crystal; system; method; remark; result
carbon interfacial diffusion at the coincidence-lattice interface of Mo(110) against Ta-terminated WC-type TaN(0001); periodic interface cell with 15:14 surface cells, 0.4° between the lattices, TaN strain 1.4% × -0.7%; r2SCAN; "this method missed its lab check; an idealized interface"; "Q = E_f + Em along [-111] (E_f = 0 if no defect must form) 2.93 eV; Q = E_f + Em along [1-12] (E_f = 0 if no defect must form) 2.93 eV; activation energy difference relative to bulk diffusion, along the easiest direction 1.61 eV; Qgb − Qv + E_seg (minimum over directions, E_seg < 0 for segregation) -0.60 eV"
Hf diffusion along the Σ7 (21-30)[0001] symmetric tilt grain boundary in hcp Ru; -; r2SCAN; this method missed its lab check; Q = E_f + Em along [4-510] (E_f = 0 if no defect must form) 4.97 eV
F diffusion along the coherent interface of W(001) with TiN(001); periodic interface cell with 1:1 surface cells, 0° between the lattices, TiN strain 5.9% × 5.9%; PBEsol; "the same calculation in r2SCAN missed its lab check; an idealized interface; metastable, as the host can rebuild around the defect"; "Q = E_f + Em along [010] (E_f = 0 if no defect must form) 0.65 eV; Q = E_f + Em along [-100] (E_f = 0 if no defect must form) 0.65 eV; activation energy difference relative to bulk diffusion, along the easiest direction -0.40 eV; Qgb − Qv + E_seg (minimum over directions, E_seg < 0 for segregation) -2.33 eV"
Ge diffusion along the Rh(111)/Al-terminated α-Al2O3(0001) coincidence interface; periodic interface cell with 3:1 surface cells, 30° between the lattices, Al2O3 strain -2.2% × -2.2%; r2SCAN; "this method missed its lab check; an idealized interface; the cell's two interfaces act on each other across the thin layer"; "Q = E_f + Em along [-101] (E_f = 0 if no defect must form) 2.10 eV; Q = E_f + Em along [1-21] (E_f = 0 if no defect must form) 2.10 eV; activation energy difference relative to bulk diffusion, along the easiest direction -0.98 eV; Qgb − Qv + E_seg (minimum over directions, E_seg < 0 for segregation) -1.32 eV"
lattice diffusion of F in fcc Cu; -; r2SCAN; this method missed its lab check; activation enthalpy of diffusion, including any defect formation enthalpy 1.11 eV
diffusion of N atoms along the Σ5 (310) symmetric tilt grain boundary ([001] tilt axis) in bcc Ta; -; RPBE; the same calculation in r2SCAN missed its lab check; "Q = E_f + Em along [001] (E_f = 0 if no defect must form) 1.20 eV; Q = E_f + Em along [1-30] (E_f = 0 if no defect must form) 1.20 eV; activation energy difference relative to bulk diffusion, along the easiest direction -0.19 eV; Qgb − Qv + E_seg (minimum over directions, E_seg < 0 for segregation) -0.69 eV"
interphase-boundary diffusion of N along the coincidence-matched Cu(111)/Ti(0001) interface; coincidence lattice with 4:3 surface cells, θ = 30°, ε(Ti) = -0.6%, -0.6%; PBEsol; "the same calculation in r2SCAN missed its lab check; an idealized interface; metastable, as the host can rebuild around the defect; the defect probably lies lower away from the interface"; "Q = E_f + Em along [-101] (E_f = 0 if no defect must form) 0.13 eV; Q = E_f + Em along [1-21] (E_f = 0 if no defect must form) 0.13 eV; activation energy difference relative to bulk diffusion, along the easiest direction -0.95 eV; Qgb − Qv + E_seg (minimum over directions, E_seg < 0 for segregation) -4.64 eV"
N diffusion along the coincidence interface of Cu(111) with bcc Ta(110); coincidence lattice with 14:10 surface cells, θ = 10.2°, ε(Ta) = 3.1%, -2.7%; RPBE; "the same calculation in r2SCAN missed its lab check; an idealized interface; the defect probably lies lower away from the interface"; "Q = E_f + Em along [-101] (E_f = 0 if no defect must form) 1.37 eV; Q = E_f + Em along [1-21] (E_f = 0 if no defect must form) 1.37 eV; activation energy difference relative to bulk diffusion, along the easiest direction 0.51 eV; Qgb − Qv + E_seg (minimum over directions, E_seg < 0 for segregation) -3.82 eV"